α-cristobalite SiO2(101) surface with 4.9 single silanol groups per nm², band of the umbrella of CH3 bonded to N (4 modes per cell) at the reacting site after the step O-H* + HfCp(NMe2)3 → O-Hf(C5H5)(NMe2)2* + HNMe2, in-plane cell area of 1.6 nm² by rev-vdW-DF2 (remark: such values missed their lab check in r2SCAN+rVV10; the product may have lower forms) -> harmonic wavenumber (intensity-weighted mean) 1404 cm-1
otherwise hydrogen-saturated 2×1 silicon (001) surface, band of the bend of SiH bonded to two Si (mixed with the bend of H bonded to two Si; the lower in wavenumber of 2 such; one mode per cell) at the reacting site after the step Cl* + H* → HCl(g) (with both atoms from the first of two neighbouring top atoms that aren't dimerised (SiH-Cl and SiH-H); each site atom also has an outer H), in-plane cell area of 2.4 nm² by r2SCAN+rVV10 (remark: the product may have lower forms) -> harmonic wavenumber 477 cm-1, harmonic wavenumber with D in place of H 339 cm-1